First-principles data

| crystal | case | functional | longest Cl-Si bond length within the adsorbate [Å] | Si-H bond length within the adsorbate [Å] |
|---|---|---|---|---|
| SiHCl3 adsorbed on Si-terminated IrSi(011) (axes b < a < c) precovered with 3.8 PF3 per nm² | simulation cell of 1.57 nm² in the surface plane | rev-vdW-DF2 | 2.05 | 1.48 |